crystal; space group; method; remark; formation enthalpy [eV atom⁻¹]
BaSrAu4Sn4; P4mm; TM; doubtful: it includes the strain energy of another functional's geometry; -0.6